* CsRuBr6 (R-3m, no. 166): r2SCAN with spin-orbit coupling, self-consistent self-consistent r2SCAN magnetocrystalline anisotropy constant K 1.61 MJ/m³, MAE per magnetic atom (r2SCAN, self-consistent) 2.581 meV